compound  space group  theory  result
yttrium fluoride  P-3c1  r2SCAN  net magnetization 0.0 μ_B/atom
HoPdGa  Pnma  phonons alone in r2SCAN, at 300 K  electron λ_mfp (300 K, r2SCAN) 4.2 nm
Cs3SrSiS4I  P21/c  r2SCAN  modulus of rigidity (G) 7 GPa; E-modulus 18 GPa
RbPbNb3WO12  R3m  G0W0 with spin-orbit coupling  calculated E_gap 3.7 eV